crystal; symmetry; functional; mean intralayer effective mass of holes with the r²SCAN functional [mₑ]
monoclinic ScSeBr; P2₁/m; derived from a calculation of effective masses (r2SCAN on HSE06+D3's structure, without spin-orbit coupling); 2.27
MgGeSb2I4; P3m1; derived from a calculation of effective masses (r2SCAN on HSE06+D3's structure, without spin-orbit coupling); 1.00
MoTeSe; Pnnm; derived from a calculation of effective masses (r2SCAN on HSE06+D3's structure, without spin-orbit coupling); 1.00
trigonal Ge₂SbSeBr₂; P3̄m1; derived from a calculation of effective masses (r2SCAN on HSE06+D3's structure, without spin-orbit coupling); 0.25
hexagonal WMo₂Te₆; P6̄m2; derived from a calculation of effective masses (r2SCAN on HSE06+D3's structure, without spin-orbit coupling); 1.16
rhombohedral InSeBr; R3m; derived from a calculation of effective masses (r2SCAN on HSE06+D3's structure, without spin-orbit coupling); 0.83
NbSe2Br2; C2/m; derived from a calculation of effective masses (r2SCAN on HSE06+D3's structure, without spin-orbit coupling); 2.58
trigonal Pb₃Sb₂Se₅Br₂; P3̄m1; derived from a calculation of effective masses (r2SCAN on HSE06+D3's structure, without spin-orbit coupling); 0.53